Calculated properties

In the lab, AgCl (Fm-3m) shows a band gap of 3.2 eV (indirect). When rocksalt AgCl (Fm-3m) is calculated with vdW-DF3-opt2, the calculated band-gap energy is 0.79 eV.
We ran PET-OMAD-S (machine-learned potential) on PtSi3C3Sn (Pm) and found that its isotropic shear modulus μ (Hill approximation) is 46.44 GPa, its E_VRH is 126.8 GPa, its VRH Poisson's ratio is 0.366, its longitudinal wave velocity of the polycrystalline aggregate is 5.741 km s⁻¹, its speed of sound (shear waves, polycrystal) is 2.641 km s⁻¹ and its elastic-constant Debye temperature T_D is 371.8 K.
When ZnMg2I6 (C2/m) (in the Mg2CdI6 lattice) is calculated with r2SCAN+D3(BJ), the frequency of the lowest Γ-point optical mode (negative values denote imaginary frequencies) is 34.81 1/cm.
When Ga2AlZn3Y6 (Immm) (ε_[001] = +2.4%, uniaxial) is calculated with DFT-PBEsol, the DOS near E_F (about ±0.4 eV) is 0.648 states/eV per atom, the ΔE vs. the undeformed cell is 4.211 meV per atom and the axial stress under uniaxial loading (tensile positive) is 2.578 GPa.
We ran HISS+SOC on Y2Fe4Si3Ge (Amm2) (+2.4% biaxial strain in the (001) plane) and found that its calculated band-gap energy is 0.00 eV.
When InHf5 (P-62m) is calculated with DFT-PBEsol, the DOS near E_F (about ±0.2 eV) is 0.675 states/eV per atom, the isotropic shear modulus μ (Hill approximation) is 59.65 GPa, the E_VRH is 152.3 GPa, the elastic modulus C11 is 191.0 GPa, the elastic modulus C12 is 65.45 GPa and the elastic modulus C13 is 77.00 GPa.
We ran DFT-HSE06 on CdPb6Se7 (I4/mmm) (+1% equibiaxial strain in (110), other strain components zero) and found that its calculated direct band gap is 1.023 eV, its ΔE vs. the undeformed cell is 2.025 meV per atom and its average in-plane normal stress (+ tensile, − compressive) is 1.085 GPa.
When LaNa2O6I (R-3) ((11-20) biaxial strain, ε = -1%) is calculated with DFT-HSE06, the calculated band-gap energy is 4.42 eV.